| crystal | space group | theory | distance to the convex hull [meV per atom] | E_coh [eV per atom] | ρ_calc [g/cm3] | formation energy with SOC [eV per atom] |
|---|---|---|---|---|---|---|
| orthorhombic Au2SrSiTe4 | I222, No. 23 | r2SCAN+rVV10 | 60 | 3.56 | 6.80 | -0.492 |